compound, symmetry, theory, result
Sr2MgCu6Zn, C2/m, DFT (r2SCAN), ρ × λ (worst axis) 22.1 ×10⁻¹⁶ Ω m²
tetragonal Pt2DyGe2, P4/nmm, DFT (r2SCAN), ρ × λ (worst axis) 24.3 ×10⁻¹⁶ Ω m²
monoclinic Zn4Rh2Ba3, C2/m, DFT (r2SCAN), ρ × λ (worst axis) 35.2 ×10⁻¹⁶ Ω m²
tetragonal ZnCo2Zr3, P4/mmm, DFT (r2SCAN), ρ × λ (worst axis) 72.8 ×10⁻¹⁶ Ω m²
Ba6PdAg, R-3, DFT (r2SCAN), ρ × λ (worst axis) 59.2 ×10⁻¹⁶ Ω m²
monoclinic Sc2Se, C2/m, DFT (r2SCAN), ρ × λ (worst axis) 45.0 ×10⁻¹⁶ Ω m²
orthorhombic Al2AgMgBa, Imm2, DFT (r2SCAN), ρ × λ (worst axis) 19.0 ×10⁻¹⁶ Ω m²; spin polarization of the current 11 %
tetragonal IrMnSr2O6, I4/m, r2SCAN+U, ρ × λ (worst axis) 146 ×10⁻¹⁶ Ω m²
monoclinic Ba6PS2At3, C2/m, r2SCAN+rVV10, ρ × λ (worst axis) 58.5 ×10⁻¹⁶ Ω m²
monoclinic SnRh2Ca8, C2/m, DFT (r2SCAN), ρ × λ (worst axis) 44.3 ×10⁻¹⁶ Ω m²
tetragonal MgY2LaO, P4/mmm, DFT (r2SCAN), ρ × λ (worst axis) 17.0 ×10⁻¹⁶ Ω m²
Ti2Ta4In3C3, C2/c, DFT (r2SCAN), ρ × λ (worst axis) 32.9 ×10⁻¹⁶ Ω m²
monoclinic Ni2TaTe2Se, P21/m, r2SCAN+rVV10, ρ × λ (worst axis) 89.2 ×10⁻¹⁶ Ω m²
Sc2IrZn, P4/mmm, DFT (r2SCAN), ρ × λ (worst axis) 15.8 ×10⁻¹⁶ Ω m²
orthorhombic AlCu3La3, Cmcm, DFT (r2SCAN), ρ × λ (worst axis) 24.7 ×10⁻¹⁶ Ω m²
trigonal Al2ZnPd2Mg, P-3m1, DFT (r2SCAN), ρ × λ (worst axis) 16.0 ×10⁻¹⁶ Ω m²